DFT results

ZrFe2SiC in No. 63
functional: r2SCAN
bulk modulus: 178 GPa

Cu8Zn16Al7BS32 in No. 121
functional: B3LYP
volume: 19.8 Å³ per atom

ScTa5C5 in No. 8
functional: r2SCAN
volume: 12.2 Å³ per atom

Sm2Rh3Zn in R-3m, (01-12) surface
functional: RPBE
remark: on (01−12), next to Rh, Sm and Zn
energy of N2's fragments side by side in RPBE: -0.41 eV

ordered Mg0.5Cd0.5Te0.75Se0.25 in No. 5, (30-1) slab
functional: r2SCAN+rVV10
surface energy: 0.45 J/m²

CaCu5-type SrCu5 in No. 191, (10-10) slab
functional: r2SCAN
adsorption energy of H by r2SCAN: -0.72 eV
adsorption energy of S by r2SCAN: -2.70 eV
adsorption energy of H less that of S by r2SCAN: 1.97 eV

Ti2GaN in P63/mmc, neutral N vacancy
functional: r2SCAN with the RPA's correction
energy of a vacancy of N with the RPA's correction: 4.61 eV

HfMoP in P-62m, (21-31) surface
functional: r2SCAN
surface energy: 2.53 J/m²

Ba2WO5 in No. 62
functional: r2SCAN+rVV10
density: 7.41 g/cm³
energy above competing phases: -23 meV/atom
cohesive energy: 6.40 eV/atom

TiNbSbO6 in No. 2, start: r²SCAN
functional: GW (G0W0@r2SCAN)
calculated band gap: 3.93 eV

ordered Hf0.5Ti0.5O2 in No. 18, interstitial Zn
functional: r2SCAN, against HSE06's band edges
defect's deepest level, from the nearer band edge: 0.64 eV

K2Sc3Te6 in C2/m
functional: r2SCAN+rVV10
elongation of the equilibrium shape: 1.01
flatness of the equilibrium shape: 1.11
share of the equilibrium shape on its main form of face: 25 %
mean surface energy of the equilibrium shape: 0.40 J/m²
formation energy of a 5 nm particle: -1.264 eV per atom
sphericity of the equilibrium shape: 0.92

HfNi2Rh in No. 123, neutral missing Ni atom
functional: r2SCAN
change of the net moment by a vacancy: -0.60 μB

Y15Ge16VO56 in No. 8
functional: r2SCAN
remark: the magnetic order is undecided
net magnetic moment: 0.02 μB per atom

Ba4H6O in P63mc
functional: r2SCAN
density: 4.09 g/cm³
energy above competing phases: 20 meV/atom
cohesive energy: 3.27 eV/atom

ThPd5Al2 in No. 139
functional: r2SCAN
density: 10.34 g/cm³
energy above competing phases: 6 meV/atom
cohesive energy: 5.13 eV/atom
states at Fermi level: 0.21 per eV per atom